Compound, Case, Theory, Remark, "Initial-state Sb 3d core-level binding-energy shift relative to the perfect crystal, averaged over 2 atoms 5.7 Å from the defect center [eV]", "Initial-state Ga 2p BE shift vs. pristine bulk (one atom, 6.4 Å from defect center) [eV]", "Initial-state Sb 3d BE shift vs. pristine bulk (one atom, 6.4 Å from defect center) [eV]", "Initial-state Sb 3d BE shift vs. pristine bulk (one atom, 6.5 Å from defect center) [eV]"
GaSb, "complex formed by a Sb monovacancy and Si on the Sb site (VSb–SiSb), in the q = 0 charge state", r2SCAN, "such values missed their lab check, which had only other elements; one k-point can split like atoms by about 0.3 eV", -0.07, -0.17, -0.07, -0.08